Calculated properties

With r²SCAN, we obtain for the yttrium copper silicide YCuSi (I4₁md) a plasma frequency ω_p of 4.11 eV, an RMS Fermi velocity of 4.57 ×10⁵ m/s, a ρ·λ of 14.0 ×10⁻¹⁶ Ω m², a smallest intraband plasma frequency of 4.07 eV, a largest principal value of ω_p of 4.20 eV and a resistivity scaling figure of merit ρλ for the best axis of 13.2 ×10⁻¹⁶ Ω m².
With r²SCAN+rVV10 shifted to the HSE06 gap, we obtain for the rubidium potassium thallium chloride RbK₂Tl₃Cl₆ (C2/m) a long-wavelength index of refraction of 1.80, an ε_∞ of 3.24, a n at 589 nm of 1.84, an optical anisotropy Δn in the long-wavelength limit of 0.006, a birefringence at 589 nm of 0.006 and an Abbe coefficient of 26.
Calculations on the thallium lead manganese chloride TlPbMn₂Cl₈ (P-3) with r²SCAN+U+rVV10 yield a spontaneous magnetization of 0.32 T.
Calculations on CeNi3 (P63/mmc) with r²SCAN yield a Ce 5d contribution to N(E_F) in states per eV per Ce atom of 0.49, a Ce 4f contribution to N(E_F) in states per eV per Ce atom of 1.37 and a Ni 3d contribution to N(E_F) in states per eV per Ni atom of 0.45.
Calculations on the Ca-Y-Ru-In compound CaYRu₂In₄ (Amm2) with r²SCAN yield an average partial charge on calcium by Bader partitioning of 1.34 e, an average partial charge on yttrium by Bader partitioning of 1.63 e, an average partial charge on ruthenium by Bader partitioning of -1.22 e and an average partial charge on indium by Bader partitioning of -0.13 e.
Calculations on the lutetium cobalt bromide Lu₆CoBr₁₀ (P-1) with r²SCAN+rVV10 yield an electric field gradient (EFG) V_zz at cobalt nuclei of 10.7 ×10²¹ V/m², an EFG asymmetry parameter η at the Co site of 0.11, a Co NQCC (absolute value) of 109 MHz and a highest NQR transition frequency for Co of 23.3 MHz.
With r²SCAN, we obtain for the Ba-Pt-Ga compound BaPtGa₆ (P4/mmm) an energy width ΔE of the hyperbolic window of 0.00 eV and a mean interband ε″ (800–2500 nm) of 40.
With r²SCAN, we obtain for the Rh-Ir-Pt compound RhIr₂Pt₂ (C2/m) an electric field gradient (EFG) V_zz at rhodium nuclei of 2.84 ×10²¹ V/m² and an EFG asymmetry parameter η at the Rh site of 0.56.